First-principles data

formula & symmetry & functional & remark & result \\
\hline
MgCuAg & P4/nmm & DFT-r2SCAN & - & R(450 nm) 59 %; R(550 nm) 68 %; R(633 nm) 87 %; R(650 nm) 89 % \\
Y8As3PSe3 & R-3m & r2SCAN+rVV10 & metallic, and in good metals electrons carry most of the heat & B/G 1.58; longitudinal wave speed cL 5.18 km s⁻¹; transverse elastic wave velocity vt 3.04 km s⁻¹; average elastic wave velocity vm 3.36 km s⁻¹; θD 342 K; lower limit of lattice thermal conductivity 0.73 W/m-K \\